Simulation summary

According to PET-OMat-S (machine-learned potential), SnVO4 in I41md has an elastic tensor component C44 of 94.97 GPa, a ν (Hill average) of 0.301, a polycrystalline P-wave velocity of 7.486 km/s, a polycrystalline transverse sound velocity of 3.996 km/s and a Debye temperature from elastic constants of 589.8 K.

According to PET-OMat-S (machine-learned potential), Ca4PdAu2Ag in R-3m has an elastic tensor component C44 of 16.99 GPa, a ν (Hill average) of 0.328, a polycrystalline P-wave velocity of 3.277 km/s, a polycrystalline transverse sound velocity of 1.657 km/s and a Debye temperature from elastic constants of 191.4 K.

At the PET-OMat-S (machine-learned potential) level, CuRh3 in I4/mmm shows an elastic tensor component C44 of 119.9 GPa, a ν (Hill average) of 0.323, a polycrystalline P-wave velocity of 5.433 km/s, a polycrystalline transverse sound velocity of 2.776 km/s and a Debye temperature from elastic constants of 387.8 K.

At the PET-OMat-S (machine-learned potential) level, La3Rh2NiSn3 in P-62m shows an elastic tensor component C44 of 47.07 GPa, a ν (Hill average) of 0.302, a polycrystalline P-wave velocity of 4.110 km/s, a polycrystalline transverse sound velocity of 2.190 km/s and a Debye temperature from elastic constants of 256.4 K.

According to PET-OMat-S (machine-learned potential), Sn3Pt2Sc3 in P-62m has an elastic tensor component C44 of 52.64 GPa, a ν (Hill average) of 0.296, a polycrystalline P-wave velocity of 4.063 km/s, a polycrystalline transverse sound velocity of 2.186 km/s and a Debye temperature from elastic constants of 264.1 K.

According to HSE06, Ca2Ba2P2O in I4/mmm has an elastic tensor component C44 of 26.89 GPa, a ν (Hill average) of 0.228, a polycrystalline P-wave velocity of 5.060 km/s, a polycrystalline transverse sound velocity of 3.003 km/s and a Debye temperature from elastic constants of 335.5 K.

At the PET-MAD-S 1.6 (machine-learned potential) level, AlIn3As2Sb2 in P3m1 shows an elastic tensor component C44 of 21.00 GPa, a ν (Hill average) of 0.295, a Vickers hardness HV from an empirical formula of 3.676 GPa, a polycrystalline P-wave velocity of 3.984 km/s, a polycrystalline transverse sound velocity of 2.147 km/s and a Debye temperature from elastic constants of 229.5 K.

At the PET-MAD-S 1.6 (machine-learned potential) level, ZnCd4SSe4 in R3m shows an elastic tensor component C44 of 15.04 GPa, a ν (Hill average) of 0.350, a polycrystalline P-wave velocity of 3.760 km/s, a polycrystalline transverse sound velocity of 1.805 km/s and a Debye temperature from elastic constants of 201.7 K.

According to PBEsol, VPO5 (oxovanadium(V) phosphate) in P4/nmm has an elastic tensor component C44 of 19.60 GPa, a ν (Hill average) of 0.234, a polycrystalline P-wave velocity of 5.632 km/s, a polycrystalline transverse sound velocity of 3.318 km/s and a Debye temperature from elastic constants of 482.4 K.

According to SevenNet-0 (machine-learned potential), TaBa2O4 in I4/mmm has an elastic tensor component C44 of 31.33 GPa, a ν (Hill average) of 0.293, a polycrystalline P-wave velocity of 4.219 km/s, a polycrystalline transverse sound velocity of 2.282 km/s and a Debye temperature from elastic constants of 296.4 K.

According to PET-OMat-S (machine-learned potential), La2AsSb in P4/mmm has an elastic tensor component C44 of 19.22 GPa, a ν (Hill average) of 0.265, a polycrystalline P-wave velocity of 3.969 km/s, a polycrystalline transverse sound velocity of 2.243 km/s and a Debye temperature from elastic constants of 232.8 K.

At the PBEsol level, Pb2AlNaO6 in R3 shows an elastic tensor component C44 of 61.82 GPa, a ν (Hill average) of 0.274, a polycrystalline P-wave velocity of 5.076 km/s, a polycrystalline transverse sound velocity of 2.835 km/s and a Debye temperature from elastic constants of 407.0 K.